B1WC predicts that orthorhombic Ag₂SiSe₃ in Cmc2₁, No. 36 has a computed band gap of 1.48 eV.

hybrid DFT (HSE06) predicts that monoclinic Mg₂Pb₂Zn₃S₇ (magnesium lead zinc sulfide) in Cm, No. 8 (same cell size and shape as Mg₂Cd₂Zn₃S₇) has a computed band gap of 2.76 eV.

DFT (r2SCAN) gives orthorhombic intermetallic TiNbRh₆Tl₄ in Cmmm, No. 65 a computed band gap of 0.00 eV.

vdW-DF-C09 predicts that rhombohedral CaFeSb₂O₆ in R3, No. 146 has a computed band gap of 0.17 eV.